Within r2SCAN+rVV10//rev-vdW-DF2, the reaction MoCl5* + Si* → MoCl4* + SiCl* on Mo(321) (remark: this method puts whole depositions too far uphill) is found to have a reaction energy relative to isolated adsorbed species, without coadsorbate interactions of 0.26 eV.
a Si vacancy near the interface of SiO2 on Si(001) under 1.5% biaxial compression (2.1 Å into the Si from interface 1, at a site bonded to 4 Si) was studied in HSE06 (remark: one site in one model; this method missed its lab check), where its vertical charge transition level above the Si VBM (charge +1 → 0) equals 0.69 eV, its ionic relaxation energy in charge state 0 after a vertical transition from charge state +1 equals 0.32 eV, its vertical charge transition level above the Si VBM (charge 0 → +1) equals 0.09 eV, its ionic relaxation energy in charge state +1 after a vertical transition from charge state 0 equals 0.28 eV and its configuration coordinate displacement ΔQ for the +1/0 transition equals 2.7 amu^½ Å.
Within r2SCAN+rVV10, the (011) face of Hf$_{0.5}$Zr$_{0.5}$O$_2$ in the monoclinic P21/c phase (with water at a chemical potential of -1.5 eV from a free molecule's energy at 0 K, lowest termination found) (remark: not checked against measurements) is found to have a water coverage of 2.7 H2O per nm².
Hf in place of one Cu atom 1.0 Å below the Al-terminated θ-CuAl2(001) surface was studied in r2SCAN+rVV10 on rescaled rev-vdW-DF2 geometries (remark: the same calculation in rev-vdW-DF2 missed its lab check on pure metals; a whole plane shifted sideways, so it may depend on the slab's size), where its energy to replace one copper atom with hafnium using the elemental solids as reservoirs equals 0.77 eV.
Within rev-vdW-DF2, Ru(hfac)2(CO)2 adsorbed on Ru(0001) (hfac: hexafluoroacetylacetonate) is found to have a zero-point energy change on adsorption (ΔZPE) of -0.14 eV, a net adsorbate charge (Bader partitioning of the electron density) of -1.81 e, a Δφ on adsorption at 1.59 nm² per adsorbate of 0.22 eV and a highest-frequency harmonic mode of the adsorbate of 3057 cm-1.
Within B2GP-PLYP-D3(BJ)//ωB97X-D3(BJ), gaseous CaI (name: calcium monoiodide) (remark: not checked against measurements) is found to have a vertical ionization energy of 6.00 eV, an adiabatic IE of 6.03 eV and an adiabatic electron affinity EA_ad of 1.29 eV.
Within PBE0-D3(BJ)//ωB97X-D3(BJ), the gas-phase ion-pair formation e⁻ + RhCp(CO)(NCMe) → RhCp(NCMe)⁻ + CO⁺ + e⁻ (NCMe: acetonitrile) (remark: not checked against measurements) is found to have a thermochemical onset at 0 K of 15.78 eV.
the Σ21 (4-21)[11-2] symmetric tilt grain boundary in rock-salt HfN was studied in RPBE (remark: not checked against measurements), where its work of separation, W$_{sep}$ equals 2.24 J/m^2.